- amorphous HfO2 with 6.7 OH per nm², band of the O-H stretch of hydrogen-bonded OH bonded to Hf (one mode per cell), 1.2 nm² cell: r2SCAN+rVV10 (remark: not checked against measurements; one small patch, and a learned potential made the glass) integrated IR absorption intensity per cell, polarised along the surface normal 34 km/mol
- cubic ZnSe (zinc selenide) (F-43m), extrinsic-type stacking fault on the (111) plane: PBEsol on r2SCAN geometries (remark: not checked against measurements) fault energy per unit area 19.0 mJ/m²